crystal; system; theory; remark; result
bilayer of GaSe-type GaInS2 (S-In-Ga-S from the bottom) on GaSe in AbbA CbbC stacking; sites lettered from the bottom, anions in capitals, strained to a common lattice; optB86b-vdW; not checked against measurements; "potential step (top vacuum minus bottom vacuum) 253.8 mV; rigid-layer shear mode frequency 14.5 cm⁻¹; interlayer breathing mode frequency in the rigid-layer approximation 25.7 cm⁻¹"
a bilayer of PtSSe (Se-Pt-S from the bottom) on HfS2 midway between AbC AbC and AbC BcA stacking; sites lettered from the bottom, anions in capitals, strained to a common lattice; optB86b-vdW; not checked against measurements; potential step (top vacuum minus bottom vacuum) -670.5 mV